crystal  space group  case  functional  remark  result
SrNa₂SiS₄  I4̄2m, tetragonal  -  PET-MAD-S 1.6 (machine-learned potential)  -  elastic constant C11 70.84 GPa; elastic constant C12 11.48 GPa; elastic constant C13 21.25 GPa; elastic constant C33 63.70 GPa; elastic constant C44 13.96 GPa
Li₂O  Pn3̄m, cubic  -  rigid-ion Morse (force field)  doubtful: the cell is unstable against strain in DFT  elastic constant C11 61.52 GPa; elastic constant C12 68.36 GPa; elastic constant C44 17.63 GPa
SnBaS₃  R3m, rhombohedral  -  PET-OMat-S (machine-learned potential)  -  elastic constant C11 3.45 GPa; elastic constant C12 105.2 GPa; elastic constant C13 40.61 GPa; elastic constant C33 47.29 GPa; elastic constant C44 -35.68 GPa
Ni₃Y₂SbCl  R3m, rhombohedral  -  MACE-MPA-0 (machine-learned potential)  -  elastic constant C11 56.41 GPa; elastic constant C12 77.77 GPa; elastic constant C13 46.31 GPa; elastic constant C33 96.93 GPa; elastic constant C44 17.14 GPa
NbBiC₂  R3m, rhombohedral  -  LDA  doubtful: the cell is unstable against strain in DFT  elastic constant C11 198.7 GPa; elastic constant C12 88.19 GPa; elastic constant C13 18.17 GPa; elastic constant C33 42.19 GPa; elastic constant C44 -12.17 GPa
Cd  R-3m  -  SevenNet-l3i5 (machine-learned potential)  -  elastic constant C11 32.45 GPa; elastic constant C12 34.18 GPa; elastic constant C13 38.35 GPa; elastic constant C33 54.23 GPa; elastic constant C44 5.85 GPa
LuLaO₃  P3m1, trigonal  -  MACE-MPA-0 (machine-learned potential)  -  elastic constant C11 177.8 GPa; elastic constant C12 144.5 GPa; elastic constant C13 87.78 GPa; elastic constant C33 150.1 GPa; elastic constant C44 63.19 GPa
CrW₃N₄  P3m1, trigonal  -  PET-OMat-S (machine-learned potential)  -  elastic constant C11 315.6 GPa; elastic constant C12 198.5 GPa; elastic constant C13 232.8 GPa; elastic constant C33 486.4 GPa; elastic constant C44 -10.95 GPa
AlNiTi  P3m1, trigonal  -  GGA-PBE  doubtful: differences from other cells or methods may come from unequal k-meshes, smearings or other settings  elastic constant C11 166.1 GPa; elastic constant C12 78.63 GPa; elastic constant C13 93.45 GPa; elastic constant C33 248.0 GPa; elastic constant C44 31.07 GPa
D022 TaPd₃  I4/mmm, tetragonal  -  EAM (force field)  -  elastic constant C11 204.4 GPa; elastic constant C12 249.9 GPa; elastic constant C13 171.7 GPa; elastic constant C33 217.4 GPa; elastic constant C44 53.71 GPa
B2 TaRu  Pm3̄m, cubic  -  SevenNet-l3i5 (machine-learned potential)  doubtful: the cell is unstable against strain in DFT  elastic constant C11 251.4 GPa; elastic constant C12 260.6 GPa; elastic constant C44 73.86 GPa
Ga2MnSi  Fm-3m  on the lattice of Ni2MnSi  PET-OMat-S (machine-learned potential)  -  elastic constant C11 29.94 GPa; elastic constant C12 299.6 GPa; elastic constant C44 65.33 GPa